Compound; Space group; Case; Theory; Remark; Result
single gas-phase pair of neutral Sc and Hf atoms; -; lowest state found, φ defined by V(r) = (Z_1Z_2e²/4πε_0r)φ(r); scalar-relativistic r2SCAN; not checked against measurements; "screening function (0.7 Å apart) 0.0196; screening function (0.8 Å apart) 0.0132; screening function (0.9 Å apart) 0.00896"
Sn(NMe2)4 adsorbed on fluorinated monoclinic HfO2(-111), with 18.3 F per nm²; -; coverage 0.76 per nm², intact; r2SCAN+rVV10; "not checked against measurements; the surface is metastable, as it has a lower form; a bond of the surface opens"; adsorption energy (negative if bound) -2.39 eV
CsCl-type LaAg; -; r2SCAN-relaxed structure; r²SCAN; the lattice has imaginary phonons at 295 K in one or more functionals; mean Fermi velocity 6.36 ×10⁵ m/s
Nb5Ge3; I4/mcm; r2SCAN structure; HSE06 + Boltzmann transport with a constant mean free path; the same calculation in r2SCAN missed its lab check; "ordinary weak-field Hall coefficient at 295 K (negative if electron-like) (field along a) -2.54 ×10⁻¹⁰ m³/C; ordinary weak-field Hall coefficient at 295 K (negative if electron-like) (field along c) 0.956 ×10⁻¹⁰ m³/C; ordinary weak-field Hall coefficient at 295 K (negative if electron-like) (averaged over directions) -1.38 ×10⁻¹⁰ m³/C"
reaction Rh(PF3)* → Rh* + PF3* on Rh(111) precovered with 3.0 PF3 per nm²; -; cell cross-section 1.01 nm^2; RPBE//rev-vdW-DF2; this method puts whole depositions too far uphill; reaction energy (each species adsorbed separately) 0.00 eV
oxidative addition reaction Mo(CO)5 + HI → MoHI(CO)5 in the gas phase; -; -; ωB97M-V//ωB97X-D3(BJ); -; "Eckart tunneling factor at the highest transition state (100 °C) 1; Eckart tunneling factor at the highest transition state (200 °C) 1; Eckart tunneling factor at the highest transition state (300 °C) 1; Eckart tunneling factor at the highest transition state (400 °C) 1"
gas-phase dissociative electron attachment e⁻ + HfEt(NMe2) → HfEt + NMe2⁻; -; -; B2GP-PLYP-D3(BJ)//ωB97X-D3(BJ); "not checked against measurements; the spin-orbit correction may lower a closed shell slightly too much"; thermochemical threshold energy at 0 K 3.66 eV
reaction ZrCpCl2* → ZrCpCl* + Cl* on Si-terminated ZrSi2(021) (axes c < a < b); -; -; harmonic transition-state theory on RPBE//rev-vdW-DF2; -; "log10 of the forward rate constant in s⁻¹ (200 °C) 4.4; log10 of the forward rate constant in s⁻¹ (300 °C) 5.8; log10 of the forward rate constant in s⁻¹ (400 °C) 6.9; log10 of the backward rate constant in s⁻¹ (300 °C, per site at unit coverages) 5.7"